Simulation summary

Calculations on Ta-site B in amorphous Ta50C25N25 (mean value over the sites sampled) with r2SCAN (remark: not checked against measurements; a learned potential made the glass; sites were chosen for an easy hop of the host's atom) yield a barrier to hop into a neighbouring Ta vacancy of 1.10 eV.
With PBEsol on r2SCAN geometries, we obtain for Ta-site La in amorphous Ta50C25N25 (mean value over the sites sampled) (remark: not checked against measurements; a learned potential made the glass; only 1 site gave a value; sites were chosen for an easy hop of the host's atom) a barrier to hop into a neighbouring Ta vacancy of 1.35 eV.